Q: What does DFT (r2SCAN) give for the 193Ir Mössbauer spectrum of La-Ir-Pt-Ga compound LaIrPtGa2 in P4/nmm?
A: The nuclear quadrupole splitting of Ir is 3.62 mm/s, the EFG tensor eigenvalue Vzz for Ir is 23.5 ×10²¹ V/m² and the EFG asymmetry (Ir) is 0.00.

Q: What does DFT (r2SCAN) give for the 197Au Mössbauer spectrum of Y3Au2Ga7 in Cmmm?
A: The nuclear quadrupole splitting of Au is -0.58 mm/s, the EFG tensor eigenvalue Vzz for Au is -5.09 ×10²¹ V/m² and the EFG asymmetry (Au) is 0.69.

Task: estimate the DFT (r2SCAN) result for the 197Au Mössbauer spectrum of Ba2Pd4AuGe3 in P-4m2.
Answer: nuclear quadrupole splitting of Au 1.23 mm/s, EFG tensor eigenvalue Vzz for Au 11.6 ×10²¹ V/m² and EFG asymmetry (Au) 0.00

Q: What does DFT (r2SCAN) give for the 193Ir Mössbauer spectrum of rubidium hexafluoroiridate(V) in R-3m?
A: The nuclear quadrupole splitting of Ir is -7.73 mm/s, the EFG tensor eigenvalue Vzz for Ir is -50.1 ×10²¹ V/m² and the EFG asymmetry (Ir) is 0.00.

Task: estimate the DFT (r2SCAN) result for the 193Ir Mössbauer spectrum of Ca-Ir-Sn compound Ca4IrSn8 in Pmm2.
Answer: nuclear quadrupole splitting of Ir -1.17 mm/s, EFG tensor eigenvalue Vzz for Ir -7.56 ×10²¹ V/m² and EFG asymmetry (Ir) 0.17

Q: What does DFT (r2SCAN) give for the 197Au Mössbauer spectrum of Ba-Ag-Au compound Ba6Ag5Au in Cmmm?
A: The nuclear quadrupole splitting of Au is 0.14 mm/s, the EFG tensor eigenvalue Vzz for Au is 1.21 ×10²¹ V/m² and the EFG asymmetry (Au) is 0.66.

Task: estimate the DFT (r2SCAN) result for the 197Au Mössbauer spectrum of Sr-Ag-Au compound Sr3Ag3Au2 in Cmcm.
Answer: nuclear quadrupole splitting of Au 1.68 mm/s, EFG tensor eigenvalue Vzz for Au 15.8 ×10²¹ V/m² and EFG asymmetry (Au) 0.14

Task: estimate the r2SCAN+rVV10 result for the 193Ir Mössbauer spectrum of silver iridium bromide (AgIrBr6) in C2/m.
Answer: nuclear quadrupole splitting of Ir 1.79 mm/s, EFG tensor eigenvalue Vzz for Ir 11.5 ×10²¹ V/m² and EFG asymmetry (Ir) 0.26

Task: estimate the DFT (r2SCAN) result for the 197Au Mössbauer spectrum of CuAuZn2 in I4/mmm.
Answer: nuclear quadrupole splitting of Au 0.24 mm/s, EFG tensor eigenvalue Vzz for Au 2.28 ×10²¹ V/m² and EFG asymmetry (Au) 0.00

Task: estimate the DFT (r2SCAN) result for the 193Ir Mössbauer spectrum of La-Ir-Au compound La2IrAu in P21/m.
Answer: nuclear quadrupole splitting of Ir -4.21 mm/s, EFG tensor eigenvalue Vzz for Ir -27.3 ×10²¹ V/m² and EFG asymmetry (Ir) 0.03

Q: What does DFT (r2SCAN) give for the 197Au Mössbauer spectrum of Ba-Au-Ga compound BaAuGa3 in Cmcm?
A: The nuclear quadrupole splitting of Au is 1.61 mm/s, the EFG tensor eigenvalue Vzz for Au is 15.1 ×10²¹ V/m² and the EFG asymmetry (Au) is 0.16.

Q: What does DFT (r2SCAN) give for the 197Au Mössbauer spectrum of Mg-Pd-Au-Ga compound MgPdAuGa in Pmmm?
A: The nuclear quadrupole splitting of Au is 1.36 mm/s, the EFG tensor eigenvalue Vzz for Au is 12.8 ×10²¹ V/m² and the EFG asymmetry (Au) is 0.00.